Calculated properties

When Cu$_{2}$CdSiSeS$_{3}$ [Cm, #8] is calculated with strained cells' levels (r2SCAN, without spin-orbit coupling), the CBM deformation potential E$_{def}$ is 6.0 eV.